## Sr2HfSnO6 (space group C2/m)
PBEsol results
mean electron mass: 0.38 m_e